Simulation summary

We ran r2SCAN meta-GGA on Al on Si's site next to Al on Si's site in 4H-SiC [P63mc] (in its lowest form at each charge) (remark: the pair may not be bound; not checked against measurements) and found that its min eig(Pij), elastic dipole tensor, q = -2, EF − E_VBM = 0 (positive for expansion) is 8.3 eV, its P2 (principal elastic dipole components ordered P1 ≤ P2 ≤ P3, positive = expansive), q = -2, EF = E_VBM is 8.5 eV and its maximum principal elastic dipole, charge -2, EF − E_VBM = 0 (positive for expansion) is 15.4 eV.
When Mg on Hf's site next to Ti on Hf's site in monoclinic HfO2 [P21/c] (in its lowest form at each charge) is calculated with r2SCAN meta-GGA (remark: not checked against measurements), the min eig(Pij), elastic dipole tensor, q = -2, EF − E_VBM = 0 (positive for expansion) is -10.8 eV, the P2 (principal elastic dipole components ordered P1 ≤ P2 ≤ P3, positive = expansive), q = -2, EF = E_VBM is -4.0 eV and the maximum principal elastic dipole, charge -2, EF − E_VBM = 0 (positive for expansion) is 1.5 eV.